formula  space group  method  result
tetragonal Se₈Ta₂Te  I422  r2SCAN+rVV10  shortest Se–Se bond length 2.44 Å; distance between the nearest tantalum and selenium atoms 2.60 Å; shortest Te–Te bond length 2.72 Å
triclinic Cu₃O₁₂Rb₂Se₄  P-1  r2SCAN+U  distance between the nearest selenium and oxygen atoms 1.64 Å; distance between the nearest copper and oxygen atoms 1.92 Å; distance between the nearest rubidium and oxygen atoms 2.85 Å
tetragonal NTaTi  P4/mmm  r2SCAN meta-GGA  distance between the nearest titanium and nitrogen atoms 2.07 Å; distance between the nearest tantalum and nitrogen atoms 2.21 Å
hexagonal NaO₂Ta  P6₃/mmc  r2SCAN meta-GGA  distance between the nearest tantalum and oxygen atoms 2.15 Å; distance between the nearest sodium and oxygen atoms 2.32 Å
Au(NO2)(NO3)4  P21/c  r2SCAN+rVV10  distance between the nearest nitrogen and oxygen atoms 1.12 Å; distance between the nearest gold and oxygen atoms 2.00 Å
Hf3Zn7Al2  R-3m  r2SCAN meta-GGA  shortest Zn–Zn bond length 2.52 Å; distance between the nearest zinc and aluminum atoms 2.57 Å; distance between the nearest hafnium and zinc atoms 2.93 Å; distance between the nearest hafnium and aluminum atoms 2.98 Å
tetragonal Ca₂MgNi₄P₃  P-4m2  r2SCAN meta-GGA  distance between the nearest nickel and phosphorus atoms 2.20 Å; distance between the nearest magnesium and nickel atoms 2.42 Å; distance between the nearest calcium and phosphorus atoms 2.97 Å
cubic In₃U  Pm-3m  r2SCAN meta-GGA  distance between the nearest uranium and indium atoms 3.27 Å
Y2OSe2  Ibam  r2SCAN meta-GGA  distance between the nearest yttrium and oxygen atoms 2.27 Å; distance between the nearest yttrium and selenium atoms 2.85 Å
rhombohedral Ga₄MgPd₂Sr  R-3m  r2SCAN meta-GGA  distance between the nearest palladium and gallium atoms 2.50 Å; distance between the nearest magnesium and gallium atoms 2.79 Å; distance between the nearest strontium and gallium atoms 3.25 Å
monoclinic C₁₂H₈N₂O₄Se  C2/c  r2SCAN+rVV10  distance between the nearest carbon and hydrogen atoms 1.08 Å; distance between the nearest oxygen and nitrogen atoms 1.23 Å; shortest C–C bond length 1.38 Å; distance between the nearest carbon and selenium atoms 1.91 Å
monoclinic CsLiSeO₃·2H₂O  Cm  r2SCAN meta-GGA  distance between the nearest hydrogen and oxygen atoms 0.99 Å; distance between the nearest selenium and oxygen atoms 1.70 Å; distance between the nearest lithium and oxygen atoms 1.92 Å; distance between the nearest cesium and oxygen atoms 3.11 Å
tetragonal Cu₃PtSn₄Sr₂  P-4m2  r2SCAN meta-GGA  distance between the nearest copper and tin atoms 2.60 Å; distance between the nearest platinum and tin atoms 2.65 Å; distance between the nearest strontium and platinum atoms 3.45 Å
orthorhombic AsOSiU  Pmmn  r2SCAN meta-GGA  distance between the nearest uranium and oxygen atoms 2.28 Å; distance between the nearest silicon and arsenic atoms 2.53 Å
Remeika phase Co₄Ge₁₃Yb₃  -  r2SCAN meta-GGA  distance between the nearest cobalt and germanium atoms 2.38 Å; shortest Ge–Ge bond length 2.65 Å; distance between the nearest ytterbium and germanium atoms 3.06 Å
triclinic C₁₄H₁₄BrNO₃  P-1  r2SCAN+rVV10  distance between the nearest hydrogen and nitrogen atoms 1.02 Å; distance between the nearest carbon and hydrogen atoms 1.08 Å; distance between the nearest carbon and oxygen atoms 1.22 Å; shortest C–C bond length 1.36 Å; distance between the nearest carbon and bromine atoms 2.03 Å
anti-Ruddlesden-Popper Ca₄OSb₂  I4/mmm  r2SCAN+rVV10  distance between the nearest calcium and oxygen atoms 2.33 Å; distance between the nearest calcium and antimony atoms 3.17 Å
hexagonal Al₆Ca₂Sr  P6/mmm  r2SCAN meta-GGA  shortest Al–Al bond length 2.62 Å; distance between the nearest calcium and aluminum atoms 3.30 Å; distance between the nearest strontium and aluminum atoms 3.33 Å
Sc5Ga5Al2  C2/m  r2SCAN meta-GGA  distance between the nearest gallium and aluminum atoms 2.53 Å; shortest Ga–Ga bond length 2.71 Å; distance between the nearest scandium and gallium atoms 2.82 Å; distance between the nearest scandium and aluminum atoms 2.89 Å
Ca2LaZn2In2  R-3m  r2SCAN meta-GGA  distance between the nearest zinc and indium atoms 2.74 Å; distance between the nearest calcium and indium atoms 3.17 Å; distance between the nearest lanthanum and zinc atoms 3.36 Å
orthorhombic BaPtSn₂  Cmcm  r2SCAN meta-GGA  distance between the nearest platinum and tin atoms 2.77 Å; distance between the nearest barium and tin atoms 3.51 Å
tetragonal AsLaRu₂Si  I4mm  r2SCAN meta-GGA  distance between the nearest ruthenium and silicon atoms 2.37 Å; distance between the nearest ruthenium and arsenic atoms 2.45 Å; distance between the nearest lanthanum and arsenic atoms 3.27 Å
trigonal Rh₂S₃Sn  P-3m1  r2SCAN meta-GGA  distance between the nearest rhodium and sulfur atoms 2.34 Å; distance between the nearest rhodium and tin atoms 2.72 Å
orthorhombic Al₂La₆Sn  Immm  r2SCAN meta-GGA  shortest Al–Al bond length 2.63 Å; distance between the nearest lanthanum and aluminum atoms 3.17 Å; distance between the nearest lanthanum and tin atoms 3.39 Å